First-principles data

| crystal | case | method | remark | length of the hop over the barrier [Å] | largest net move of an atom of the glass in the hop over the barrier [Å] | barrier of that single hop from its shallower side (at coarser settings) [eV] | barrier of that single hop from its deeper side (at coarser settings) [eV] |
|---|---|---|---|---|---|---|---|
| amorphous SiC:H dielectric whose H atomic fraction is 42% (represented by Si40C44H60) | one N2 molecule, in a ring of 9 Si and 9 C atoms at the bottleneck of a single cell, with a closest contact of 1.95 Å (N–H), centered 1.45 Å from the nearest atom in the unperturbed amorphous structure | r2SCAN+rVV10 | the glass is a bond-switching model | 8.4 | 0.2 | 1.89 | 2.03 |
| densified a-SiO2 | one He atom, closest guest–host pair He···O at 2.23 Å, in one cell's bottleneck, bounded by a ring of 8 Si plus 8 O and centred 1.96 Å from the nearest atom of the glass without the guest | r2SCAN+rVV10 | the glass is a bond-switching model | 3.1 | 0.2 | 0.19 | 0.32 |
| Si40O40N18C10H14 model of amorphous SiOCN with 11 at.% hydrogen | one triplet O2 molecule, bottleneck of one supercell, Si10C4O6 ring, centered 1.34 Å from the nearest atom of the pristine host, shortest guest–host distance 2.14 Å for O···H | r2SCAN+rVV10 | the glass is a bond-switching model; the search can miss sites where the gas takes an electron or reacts; the barrier is only a lower bound for its path | 2.6 | 1.1 | 0.00 | 0.60 |
| organosilicate glass (SiCOH) with CH3/Si = 1/3 (Si30C10O55H30 model) | one H2 molecule, at the bottleneck of one simulation cell, centered 2.01 Å from the nearest atom of the unperturbed glass, shortest guest–host contact H···H 2.19 Å | r2SCAN+rVV10 | the glass is a bond-switching model | 6.2 | 0.1 | 0.13 | 0.14 |
| a-SiCN:H with 39 at.% H (modeled as Si36N22C28H54) | one Ne atom, bottleneck ring of one model cell (12 Si, 5 C, 7 N), center-to-nearest-atom distance 1.75 Å in the undisturbed glass, minimum contact distance 2.01 Å (Ne···H) | r2SCAN+rVV10 | the glass is a bond-switching model | 6.4 | 0.1 | 0.78 | 0.80 |
| amorphous organosilica (SiCOH) with a quarter of its siloxane linkages replaced by Si-CH2-Si (represented by Si32C16O48H32) | one Xe atom, bottleneck ring of one model cell (8 Si, 1 C, 7 O), center-to-nearest-atom distance 1.81 Å in the undisturbed glass, minimum contact distance 2.71 Å (Xe···H) | r2SCAN+rVV10 | the glass is a bond-switching model | 4.6 | 2.4 | 0.16 | 1.27 |
| Si32P4O74 model of phosphosilicate glass with one phosphorus atom per eight silicon atoms | one Kr atom, at one cell's limiting aperture, a ring window of 7 Si, 2 P and 9 O atoms, centered 1.93 Å from the closest atom of the undeformed glass, nearest contact Kr–O 2.66 Å | r2SCAN+rVV10 | the glass is a bond-switching model | 4.1 | 0.8 | 0.23 | 1.40 |
| SiCO glass without hydrogen (carbon content 9 at.%, represented by Si42C10O64) | one Ne atom, closest guest–host pair Ne···O at 2.49 Å, in one cell's bottleneck, bounded by a ring of 9 Si plus 9 O and centred 2.44 Å from the nearest atom of the glass without the guest | r2SCAN+rVV10 | the glass is a bond-switching model | 3.8 | 0.0 | 0.15 | 0.20 |
| B- and P-doped silica glass with B:P:Si = 3:2:14 (simulated as Si28B6P4O75) | one H2O molecule, one cell's bottleneck, ring composition 5 Si, 1 B, 1 P, 7 O, center 2.12 Å from the nearest unperturbed host atom, shortest guest–host distance 1.91 Å (H–O) | r2SCAN+rVV10 | the glass is a bond-switching model; a lower path may be missing | 4.3 | 0.3 | 0.41 | 0.43 |
| amorphous fluorinated silicon oxide (SiOF) with 7 at.% fluorine (simulation cell Si36F8O68) | one He atom, closest guest–host pair He···O at 2.42 Å, in one cell's bottleneck, bounded by a ring of 11 Si plus 11 O and centred 2.21 Å from the nearest atom of the glass without the guest | r2SCAN+rVV10 | the glass is a bond-switching model | 6.2 | 0.1 | 0.15 | 0.19 |
| amorphous phase of Al2O3 | one N2 molecule, at the migration bottleneck of one model cell, inside a ring containing 5 Al and 5 O, centre 1.66 Å from the nearest atom of the guest-free glass, minimum guest–host distance 2.02 Å (N–Al) | r2SCAN+rVV10 | a learned potential made the glass; bonds of the glass change; for the intact gas, which may also react with the glass; the gas is partly an ion, which semilocal DFT favours; a lower path may be missing | 4.3 | 0.8 | 0.33 | 4.26 |